First-principles data

[PBE] Ni2Ag3Cu2Ga (space group Pmmm), at 3 GPa: density of states at the Fermi level = 0.296 states/eV per atom
[PBE+D3(BJ)] Ga4TeSe2S (space group P3m1): hole mass (harmonic mean over directions) = 0.270 m_e, shear modulus (Hill average) = 18.91 GPa, Young's modulus (Hill average) = 46.99 GPa, elastic constant C11 = 88.40 GPa, elastic constant C12 = 22.67 GPa